Simulation summary

When N$_\text{Si}$ in beta-N$_{4}$Si$_{3}$ (charge -2, spin 1/2, about C1 symmetry, nucleus: Si with 4 N at 1.72 to 1.77 Å, 2.8 Å from the atom with the most spin) is calculated with r2SCAN on HSE06 geometries, the Voronoi atomic spin population ρ is 0.015 electrons. We ran PBEsol on HSE06 geometries on interstitial Ca in diamond cubic Si (Fd-3m) (charge +1, spin 1/2, about C3v symmetry, nucleus: Si with 4 Si at 2.35 to 2.36 Å, 5.98 Å from the atom with the most spin, mean of 3 alike) (remark: probably depends on the cell's size) and found that its Voronoi atomic spin population ρ is 0.006 electrons.